Calculated properties

Formula; Space group; Method; Computed G0W0+SOC direct band gap [eV]; Computed energy of the minimum direct gap above Eg in G₀W₀ with SO coupling [eV]
CsScS2 (cesium scandium sulfide); P6_3/mmc, #194; G0W0 from r2SCAN (with r2SCAN's spin-orbit coupling added); 4.18; 0.91
TlAuO2 (thallium gold oxide); Cmcm, #63; G0W0 from r2SCAN (with r2SCAN's spin-orbit coupling added); 2.56; 0.30
Ba2H2Te; I4/mmm, #139; G0W0 from r2SCAN (with r2SCAN's spin-orbit coupling added); 2.97; 0.01
CdBrF; P4/nmm; G0W0 from r2SCAN (with r2SCAN's spin-orbit coupling added); 3.99; 0.22
ZnHCl; P212121; G0W0 from r2SCAN (with r2SCAN's spin-orbit coupling added); 7.19; 0.19
Re3TlSe4Cl2; P-1, #2; G0W0 from r2SCAN (with r2SCAN's spin-orbit coupling added); 2.35; 0.08
Te3Cl2; P21/c; G0W0 from r2SCAN (with r2SCAN's spin-orbit coupling added); 2.03; 0.02
Tl3BH4Br2; C222, #21; G0W0 from r2SCAN (with r2SCAN's spin-orbit coupling added); 3.55; 0.57
CaHSeI; Ima2, #46; G0W0 from r2SCAN (with r2SCAN's spin-orbit coupling added); 5.65; 0.24
2H-NbLiS2; -; G0W0 from r2SCAN (with r2SCAN's spin-orbit coupling added); 1.99; 0.84
Tl4BaCl6 (thallium barium chloride); P4/mmm, #123; G0W0 from r2SCAN (with r2SCAN's spin-orbit coupling added); 4.04; 0.00
Tl5AgP2O8; P1, #1; G0W0 from r2SCAN (with r2SCAN's spin-orbit coupling added); 3.61; 0.48